First-principles data

gas-phase reaction Hf(MeCp)2(CH3)2 + HOSiH2OSiH2OH → Hf(OSiH2OSiH2OH)(MeCp)2(CH3) + CH4, second reactant: a molecular model of a pair of neighbouring silanols; surface modeled: silica by r2SCAN-D4//ωB97X-D3(BJ) (remark: not checked against measurements; a proton relay through the neighboring OH wasn't searched, and can be far lower) => activation enthalpy at 298 K (from separated reactants, singlet path) -9.2 kJ/mol
gas-phase reaction Zr(NEtMe)4 + H2O → Zr(NEtMe)3(OH) + HNEtMe by PBE0-D3(BJ) (remark: not checked against measurements; the reactants first form a complex; the barrier from the reactants' complex may be much higher) => activation enthalpy at 298 K (one step, from separated reactants) -30.2 kJ/mol, activation entropy at 298 K and 1 bar (one step, from separated reactants) -162 J/(mol K)
gas-phase reaction CH3CH2SH + cyclo[NHSiH2NHSiH2] → CH3CH2SSiH2NHSiH2NH2, second reactant: a molecular model of a silazane ring of two Si; surface modeled: silicon nitride by ωB97M-V//ωB97X-D3(BJ) (remark: not checked against measurements; a structure keeps a stray imaginary mode) => activation enthalpy at 298 K (from separated reactants, singlet path) 93.1 kJ/mol
gas-phase reaction Al(iPr-amd)Cl2 → Al(CH3)Cl2 + CH3CH(CH3)NC(CH3)NCHCH3, iPr-amd: N,N'-diisopropylacetamidinate by CCSD(T)//PBE0-D3(BJ) (remark: the same calculation in ωB97M-V missed its lab check on main-group barriers; the saddle lies below the separated products; a bond opens before this saddle, over an unknown barrier) => activation enthalpy at 298 K (one step) 258.4 kJ/mol